Computed values

Within r²SCAN, the Ag2 Cu1 In4(100) surface [C2/m] (11.9 Å film) is found to have a mean nearest-neighbour (NN) spacing of 2.675 Å, a film thickness (nucleus to nucleus) of 10.54 Å and a shortest nearest-neighbor distance of 2.614 Å.
A neutral N vacancy (5-fold site) in ScZr6N8 [Fm-3m] (30-atom cell, from the pure elements) was studied in r²SCAN+D3(BJ)-ATM, where its formation energy equals 3.80 eV.
Within BLYP+D3(BJ), the ordered In$_{0.5}$Ga$_{0.5}$P(110) surface [Pmc2$_{1}$] (10.3 Å film) is found to have an electron affinity (EA) of 3.42 eV.
the Nb$_{2}$CP MAX phase(11$\bar{2}$0) surface (4.9 Å film) was studied in MACE-MPA-0 (machine-learned potential), where its surface energy per unit area equals 2.16 J/m2.
Within PET-OMat-S (machine-learned potential), the neutral $\mathrm{S_{i}}$ defect in Al1 Cr3 Mn2 S8 [R$\bar{3}$m] (28-atom cell, from the pure elements) is found to have a formation energy of 1.86 eV.
Within optB88-vdW, the $\mathrm{Ga_{Ti}}$ defect in Sn1 Ti3 [Pm$\bar{3}$m] (1 in 24) (remark: doubtful: it includes the strain energy of another functional's geometry) is found to have an energy of substitution of -0.27 eV.
N substituting for O (site 2 of 5) in MgZn4O5 [R3m] (1 in 20) was studied in GGA-PBEsol, where its energy of substitution equals 4.36 eV.
The $\mathrm{Nb_{Hf}}$ defect (site 2 of 3) in C2 Hf3 N4 Ti3 [P3m1] (1 in 12) was studied in GGA-PBEsol, where its electronic density of states near the Fermi level (within about 0.4 eV) equals 0.310 states/eV per atom.